tetragonal rubidium aluminate (RbAlO2) (No. 122), (110) surface plane, 7.9 Å thick layer | HSE12s | computed minimum direct band gap 4.513 eV